First-principles data

one In atom on free-standing monolayer 1H-TaS2 with two S vacancies, one in each face and as close as they can be by rev-vdW-DF2 (remark: not checked against measurements; assumes that the spin changes freely) => cross-layer diffusion barrier starting at the landing site 2.37 eV
WSi2 (space group I4/mmm), dissolved Au, rich limits set by the pure elements or spontaneous vacancies, ignoring other compounds by RPBE on r2SCAN geometries (remark: not checked against measurements; may not be converged with the cell's size; this route is in doubt) => equilibrium E_a for interstitial diffusion from the ground-state site, W-rich 5.68 eV, equilibrium E_a for interstitial diffusion from the ground-state site, Si-rich 5.22 eV
amorphous 1:3:6 indium-gallium-zinc oxide, Zn atom (bonded to 5 O; 3.56 Å from the defect) at an O vacancy holding one H (charge +1; as H on metal; the missing O was bonded to 1 In, 1 Ga and 2 Zn; nearest metals Ga at 1.9 Å, Zn at 2.0 Å, Zn at 2.4 Å, In at 2.8 Å and Zn at 3.6 Å) by LAK on r2SCAN geometries (remark: such values missed their lab check; a learned potential made the glass) => ⁶⁷Zn quadrupole coupling C_Q (eQV_zz/h) -14.0 MHz
splitting of chemisorbed AlH(CH3)2Cl into adsorbed Al(CH3)2Cl and a hydrogen adatom on Al-terminated RuAl(100) by harmonic transition-state theory on RPBE//rev-vdW-DF2 => log10 k_fwd (s⁻¹) at 200 °C 7.2, log10 k_fwd (s⁻¹) at 300 °C 8.2, log10 k_fwd (s⁻¹) at 400 °C 9.0, log10 of the reverse rate constant in s⁻¹ at 300 °C, per site at unit coverages 9.8